Calculations on B on Ni's site in amorphous Ni50Ta50 (mean over sites) with PBEsol on r2SCAN geometries (remark: the same calculation in r2SCAN missed its lab check; a learned potential made the glass; only 2 sites gave a value; sites were chosen for an easy hop of the host's atom) yield a ΔQ relative to Ni self-diffusion (ΔEm − Eb, vacancy mechanism, Eb > 0 for attraction) of -0.47 eV.